First-principles data

1. β-Al2TiO5 (Cmcm), Ga on Ti's site: HSE06 (remark: further charges may be stable) transition level ε(+1/-1) measured from the VBM 1.16 eV, transition level ε(+1/-1) measured down from the CBM 3.59 eV